the oxygen vacancy with an added hydrogen atom near the interface of orthorhombic Hf$_{0.5}$Zr$_{0.5}$O$_2$(100) deposited on amorphous Al$_2$O$_3$ (z = 0.0 Å into amorphous Al$_2$O$_3$, with z = 0 at interface 1) was studied in HSE06 (remark: one site in one model; the passivant doesn't stay bonded at the defect; its depth differs with its charge), where its net spin moment (charge state +2) equals 1 μB, its length of the H atom's shortest bond, to O (charge state +2) equals 0.984 Å, its intrinsic atomic orbital (IAO) charge of the H atom (charge state +2) equals 0.40 e and its largest Hirshfeld spin of one atom, on Hf (charge state +2) equals 0.40 μB.